Computed values

compound	space group	case	theory	remark	DOS within ~0.4 eV of EF [states/eV per atom]
MoWTe3S	-	nanosheet	rSCAN	doubtful	0.223
AlMoNbC	#187	neutral carbon interstitial (C_i), supercell of 32 atoms	PBE	-	0.473
Ag6SnSb	Pmm2	neutral Ag vacancy (site 4 of 4), 32-atom cell	AM05	-	0.284
SnCu3	#194	neutral tin monovacancy (VSn), supercell of 24 atoms	r²SCAN+SOC	-	0.279